| crystal | space group | case | functional | remark | ΔEf [eV] |
|---|---|---|---|---|---|
| CN4Y5 | R-3m | neutral V_Y (site 2 of 3), 30-atom supercell, elemental reference states | HSE06 | doubtful: it includes the strain energy of another functional's geometry | 9.0 |
| GaIn12Sn3 | P4/mmm | neutral V_In (site 1 of 5), 32-atom supercell, elemental reference states | r2SCAN | doubtful | 0.1 |
| HfWZn4 | F-43m | neutral N_i, 24-atom supercell, elemental reference states | PBEsol | - | -0.2 |
| CsO6Te2 | Fd-3m | neutral N_i, 36-atom supercell, elemental reference states | r2SCAN | doubtful | 2.9 |
| As2Rb3 | C2/c | neutral Li_i, in the arsenic-rich limit, using a cell of 30 atoms | HSE06 | doubtful: it includes the strain energy of another functional's geometry | -0.4 |
| CrMoPt14 | P4/mmm | neutral V_Pt (site 3 of 5), 32-atom supercell, elemental reference states | PBEsol | - | 1.9 |
| Ru2NiCu | P4/mmm | neutral Cu-on-Ru antisite, 36-atom cell, from the pure elements | r2SCAN+SOC | - | -0.4 |
| AsSc2 | P-62m | neutral V_As (site 1 of 2), in the scandium-rich limit, using a cell of 27 atoms | GAM | doubtful: it includes the strain energy of another functional's geometry | 1.1 |
| NbO8Ti3 | Pmm2 | neutral V_Ti (site 2 of 3), 24-atom supercell, elemental reference states | OFR2 | doubtful: it includes the strain energy of another functional's geometry | 11.1 |
| NbMo7 | R-3m | neutral Mo vacancy (site 3 of 3), 32-atom cell, Mo-rich | PBEsol | - | 3.6 |
| Pb6Cd2SeTe7 | Pm | neutral O interstitial, 32-atom cell, from the pure elements | SevenNet-l3i5 (machine-learned potential) | - | -0.8 |
| La6SnBi | P4/mmm | neutral La vacancy (next to 4 Bi and 8 La), 32-atom cell, from the pure elements | MACE-MPA-0 (machine-learned potential) | - | 0.8 |
| Au6CaGe2 | P4/mmm | neutral V_Au (12-fold site), 36-atom supercell, elemental reference states | SevenNet-l3i5 (machine-learned potential) | - | 0.3 |
| Hg8STe7 | Fmm2 | neutral O_i, 32-atom supercell, elemental reference states | MACE-MPA-0 (machine-learned potential) | - | -0.6 |
| AlPdTi | P63/mmc | neutral V_Al, 36-atom supercell, elemental reference states | N12 | doubtful: it includes the strain energy of another functional's geometry | 2.2 |
| N3NbTa2 | Amm2 | neutral Ta_Nb, 30-atom supercell, elemental reference states | PBEsol | - | 0.0 |